First-principles data

TiN(100) (clean surface), surface Ti atom (bonded to H and 5 N; 0.1 Å below the adsorbate-free surface's top heavy atom; one of 2 alike) beside intact adsorbed Si2H6, coverage = 0.86/nm2; PBEsol ΔSCF on r2SCAN+rVV10 geometries (remark: its lab check passed, but had no case like this; its calibration, in a metal, may not carry over); Ti 2p3/2 XPS peak position on a Fermi-referenced binding-energy scale calibrated with one measured line 454.79 eV
bare C54-TiSi2(001), surface Ti atom (bonded to 8 Si, and to Cl of the adsorbate; 0.1 Å above the adsorbate-free surface's top heavy atom) beside reacted SiMe3Cl (split into C3H9Si (on Si and Ti) and Cl (on Ti)), coverage 0.64 per nm²; PBEsol ΔSCF on r2SCAN+rVV10 geometries (remark: its lab check passed, but had no case like this; the thin slab distorts; the surface is metastable, as it has a lower form; its calibration, in a metal, may not carry over; other products may be lower); Ti 2p3/2 XPS peak position on a Fermi-referenced binding-energy scale calibrated with one measured line 454.23 eV